With r2SCAN+rVV10, we obtain for PbYAsI2 (No. 187) a heat of formation of -0.73 eV/atom.

Calculations on AlIn4NP4 (No. 160) with DFT-r2SCAN yield a heat of formation of -0.22 eV/atom.